Simulation summary

| compound | symmetry | system | method | remark | result |
|---|---|---|---|---|---|
| BeK4Sb2 | #166 | - | PET-OMat-S (machine-learned potential) | - | E_f -0.4 eV/atom |
| NbSiC2 | #156 | - | PET-MAD-S 1.6 (machine-learned potential) | - | lowest zone-center optical phonon frequency (negative if imaginary) 106.7 1/cm |
| AlB2-type TaB2 | P6/mmm | +3.6% shear strain between [1-100] and [0001] | DFT-PBEsol | - | avg. NN distance rNN 1.980 Å; d_min(B–first shell) 1.780 Å; longest B bond length in the first coordination shell 1.782 Å |
| NaCl-type BaSe | - | -0.5% isotropic strain within the (001) plane | PBEsol on HSE06 bands+SOC | doubtful | spherically averaged electron mobility μn (300 K) 42.21 cm²/Vs; 300 K electron mobility averaged within the strain plane 42.05 cm²/Vs; out-of-plane electron mobility at room temperature under in-plane strain 42.53 cm²/Vs |